DFT results

Tm2ZnS4 (Pnma, #62) by r²SCAN => Tm a-axis RMS displacement at 298 K 0.091 Å, rms displacement of Tm along the b axis at 298 K 0.089 Å, Tm c-axis RMS displacement at 298 K 0.094 Å, Zn a-axis RMS displacement at 298 K 0.120 Å, rms displacement of Zn along the b axis at 298 K 0.119 Å, Zn c-axis RMS displacement at 298 K 0.086 Å
Y2CuB4O10 (P21/c) by r²SCAN => B a-axis RMS displacement at 298 K 0.059 Å, rms displacement of B along the b axis at 298 K 0.063 Å, B c-axis RMS displacement at 298 K 0.058 Å, O a-axis RMS displacement at 298 K 0.064 Å, rms displacement of O along the b axis at 298 K 0.069 Å, O c-axis RMS displacement at 298 K 0.064 Å
monoclinic Cu2GeS3 by r²SCAN => Cu a-axis RMS displacement at 298 K 0.120 Å, rms displacement of Cu along the b axis at 298 K 0.118 Å, Cu c-axis RMS displacement at 298 K 0.120 Å, Ge a-axis RMS displacement at 298 K 0.085 Å, rms displacement of Ge along the b axis at 298 K 0.086 Å, Ge c-axis RMS displacement at 298 K 0.088 Å
BaAgScTe3 (P2_1/m, #11) by r2SCAN+rVV10 => Sc a-axis RMS displacement at 298 K 0.109 Å, rms displacement of Sc along the b axis at 298 K 0.103 Å, Sc c-axis RMS displacement at 298 K 0.110 Å, Te a-axis RMS displacement at 298 K 0.115 Å, rms displacement of Te along the b axis at 298 K 0.100 Å, Te c-axis RMS displacement at 298 K 0.104 Å
CuScOS (P4/nmm, #129) by r²SCAN => S c-axis RMS displacement at 298 K 0.087 Å, rms displacement of S perpendicular to c at 298 K 0.113 Å
CrP (Pnma, #62) by r²SCAN => Cr a-axis RMS displacement at 298 K 0.060 Å, rms displacement of Cr along the b axis at 298 K 0.064 Å, Cr c-axis RMS displacement at 298 K 0.065 Å, P a-axis RMS displacement at 298 K 0.071 Å, rms displacement of P along the b axis at 298 K 0.066 Å, P c-axis RMS displacement at 298 K 0.064 Å
CuInTeS (I2_12_12_1, #24) by r2SCAN+rVV10 => Te a-axis RMS displacement at 298 K 0.111 Å, rms displacement of Te along the b axis at 298 K 0.104 Å, Te c-axis RMS displacement at 298 K 0.107 Å, S a-axis RMS displacement at 298 K 0.106 Å, rms displacement of S along the b axis at 298 K 0.107 Å, S c-axis RMS displacement at 298 K 0.109 Å
Hf2FePtBi2 (I-42d, #122) by r²SCAN => Hf c-axis RMS displacement at 298 K 0.068 Å, rms displacement of Hf perpendicular to c at 298 K 0.068 Å, Fe c-axis RMS displacement at 298 K 0.067 Å, rms displacement of Fe perpendicular to c at 298 K 0.069 Å, Pt c-axis RMS displacement at 298 K 0.068 Å, rms displacement of Pt perpendicular to c at 298 K 0.066 Å
rhombohedral LaAlO3 (R-3c) by r²SCAN => La c-axis RMS displacement at 298 K 0.063 Å, rms displacement of La perpendicular to c at 298 K 0.063 Å, Al c-axis RMS displacement at 298 K 0.055 Å, rms displacement of Al perpendicular to c at 298 K 0.055 Å, O c-axis RMS displacement at 298 K 0.078 Å, rms displacement of O perpendicular to c at 298 K 0.075 Å
AgCuGa2O4 (P-6m2, #187) by r²SCAN => O c-axis RMS displacement at 298 K 0.066 Å, rms displacement of O perpendicular to c at 298 K 0.072 Å
Ba2SiTe2S2 (P2_1/m, #11) by r2SCAN+rVV10 => Ba a-axis RMS displacement at 298 K 0.127 Å, rms displacement of Ba along the b axis at 298 K 0.116 Å, Ba c-axis RMS displacement at 298 K 0.108 Å, Si a-axis RMS displacement at 298 K 0.106 Å, rms displacement of Si along the b axis at 298 K 0.102 Å, Si c-axis RMS displacement at 298 K 0.108 Å
Na2TiO3 (C2/c, #15) by r²SCAN => Na a-axis RMS displacement at 298 K 0.092 Å, rms displacement of Na along the b axis at 298 K 0.114 Å, Na c-axis RMS displacement at 298 K 0.102 Å, Ti a-axis RMS displacement at 298 K 0.078 Å, rms displacement of Ti along the b axis at 298 K 0.081 Å, Ti c-axis RMS displacement at 298 K 0.066 Å
Na3Sn2ClF6 (R-3c) by r²SCAN => F c-axis RMS displacement at 298 K 0.165 Å, rms displacement of F perpendicular to c at 298 K 0.144 Å
CsPuTeO6 (Imma) by r²SCAN => Cs a-axis RMS displacement at 298 K 0.165 Å, rms displacement of Cs along the b axis at 298 K 0.192 Å, Cs c-axis RMS displacement at 298 K 0.195 Å, Pu a-axis RMS displacement at 298 K 0.065 Å, rms displacement of Pu along the b axis at 298 K 0.061 Å, Pu c-axis RMS displacement at 298 K 0.064 Å
Cr4AlB6 MAB phase by r²SCAN => B a-axis RMS displacement at 298 K 0.055 Å, rms displacement of B along the b axis at 298 K 0.057 Å, B c-axis RMS displacement at 298 K 0.064 Å
monoclinic SrAl2Si2O8 (C2/c, #15) by r²SCAN => Sr a-axis RMS displacement at 298 K 0.110 Å, rms displacement of Sr along the b axis at 298 K 0.128 Å, Sr c-axis RMS displacement at 298 K 0.089 Å, Al a-axis RMS displacement at 298 K 0.077 Å, rms displacement of Al along the b axis at 298 K 0.084 Å, Al c-axis RMS displacement at 298 K 0.079 Å